DFT results

Compound; Space group; Method; Density [g/cm³]; Mean distance to the nearest neighbour [Å]; Lattice constant a [Å]; Lattice constant b [Å]; Lattice constant c [Å]; Mean distance from the Cr site to its 6 nearest neighbours [Å]
Ta2TiCrO8 (tantalum titanium chromium oxide); Imm2, No. 44; DFT-PBE; 7.199; 1.991; 6.691; 6.720; 6.051; 2.022